{"compound": "Pb2CoZnS4", "space_group": "P4/mmm", "system": "at 3 GPa", "method": "r²SCAN", "electronic DOS in a window of about ±0.2 eV centered on the Fermi energy [states/eV per atom]": 0.357, "near-EF spin polarization [%]": -61.45, "maximum local spin moment [μB]": 1.539}
{"compound": "K3NbO8", "space_group": "I-42m", "method": "HSE06@PBE", "calculated direct gap Eg,dir [eV]": 5.228}
{"compound": "Pb3Ge2Sn", "space_group": "P3m1", "method": "GGA-PBE", "mean atomic volume [A^3/atom]": 35.2}
{"compound": "B2 NiMn", "method": "GGA-PBEsol", "density [g/cm3]": 7.992, "average nearest-neighbour interatomic distance [Å]": 2.484, "lattice parameter a [Å]": 2.869, "average distance from the Ni site to its 8 nearest neighbors [Å]": 2.484, "experimental value": "a = 2.97 Å (β, cubic, powder, precipitate isolated from aged Fe-Ni-Mn martensite, X-ray diffraction)"}
{"compound": "ordered Hg0.5Zn0.5Te", "space_group": "P3m1", "system": "on the lattice of CdZnTe2", "method": "GGA-PBEsol", "remark": "without LO-TO splitting", "highest phonon wavenumber at q = 0 (without LO–TO splitting) [1/cm]": 175}
{"compound": "Pb3HgS4", "space_group": "P3m1", "method": "PET-OMat-S (machine-learned potential)", "formation energy from the elements [eV atom⁻¹]": -0.32}
{"compound": "SrPbHf2O6", "space_group": "P4/mmm", "method": "GGA-PBEsol", "mean atomic volume [A^3/atom]": 13.9}
{"compound": "ordered Zr0.75Ti0.25O2", "space_group": "P-4m2", "method": "GGA-PBEsol", "mean atomic volume [A^3/atom]": 10.8}
{"compound": "α-gallium(III) oxide", "space_group": "R-3c", "method": "GW (G0W0 from PBE)", "calculated electronic band gap [eV]": 4.51, "experimental value": "band gap 5.1 eV (α, corundum)"}
{"compound": "InNbP2I2", "space_group": "P2/m", "system": "at 1.5 GPa", "method": "PBE+D3(BJ)", "maximum distance from Nb to its first-shell neighbors [Å]": 2.439, "ΔV/V0 [%]": -3.907}
{"compound": "alpha-cesium chloride", "system": "+0.75% biaxial strain in the (110) plane", "method": "GGA-PBE", "density [g/cm3]": 3.724, "average nearest-neighbour interatomic distance [Å]": 3.637, "shortest Cl–X distance (X in the first shell) [Å]": 3.637, "maximum distance from Cl to its first-shell neighbors [Å]": 3.670, "perpendicular strain ε⊥ along the (110) normal [%]": -0.607, "experimental value": "unstrained CsCl (CsCl structure, Pm-3m): density 3.988 g/cm³ (298 K, X-ray density, X-ray diffraction)"}
{"compound": "scandium chromite", "space_group": "R3c", "system": "spins ferromagnetic", "method": "GGA-PBE", "net spin moment [μ_B/atom]": 0.60}